First-principles data

Formula; System; Theory; Remark; Enthalpy change of the reaction at 298 K [eV]
reaction 1/2 [RuF5]2(g) + 3/4 Si3H8(g) → RuSi(s) + 5/4 SiF4(g) + 3 H2(g); -; ωB97M-V with measured sublimation enthalpies and rev-vdW-DF2's formation energy of the solid; this method missed its lab check; -13.14
reaction Mo(CH2CHCH2)Cp(CO)2(g) + 3 CH3OH(g) → Mo(s) + 8/3 CH3CHCH2(g) + 3 HCHO(g) + 2 CO(g); -; ωB97M(2) with measured sublimation enthalpies; the same calculation in ωB97M-V missed its lab check; 2.93
the reaction Ru(C6H6)(chd)(g) + 12 (CH3)2NNH2(g) → Ru(s) + 12 CH3NCH2(g) + 12 HCN(g) + 19 H2(g); chd: 1,3-cyclohexadiene; ωB97M-V with measured sublimation enthalpies; this method missed its lab check; 15.38
reaction Ir(C2H4)2(acac)(g) + 1/2 chd(g) → Ir(s) + Hacac(g) + 1/2 C6H6(g) + 2 C2H4(g); Hacac: acetylacetone (enol), acac: acetylacetonate, chd: 1,3-cyclohexadiene; CCSD(T) with measured sublimation enthalpies; -; -0.35
reaction RhCp(CO)2(g) + 19/4 H2O2(g) → Rh(s) + 3/4 CpH(g) + 13/4 CO2(g) + 5 H2O(g); -; ωB97M(2) with measured sublimation enthalpies; the same calculation in ωB97M-V missed its lab check; -16.20
reaction Ti(CH3)Cl3(g) + 2 SiCl4(g) + 6 H2(g) → TiSi2(s) + CH4(g) + 11 HCl(g); -; ωB97M(2) with measured sublimation enthalpies and rev-vdW-DF2's formation energy of the solid; the same calculation in ωB97M-V missed its lab check; 6.59
reaction 7/6 Al(CH3)3(g) + TiI4(g) → TiAl(s) + 1/6 AlI3(g) + 7/2 CH3I(g); -; CCSD(T) with measured sublimation enthalpies and rev-vdW-DF2's formation energy of the solid; -; 3.00
reaction Ni(tmeda)Cl2(g) + 11/3 AlH3(N(CH3)3)(g) → NiAl3(s) + 2/3 AlCl3(g) + tmeda(g) + 11/3 N(CH3)3(g) + 11/2 H2(g); tmeda: tetramethylethylenediamine; CCSD(T) with measured sublimation enthalpies and rev-vdW-DF2's formation energy of the solid; -; -1.85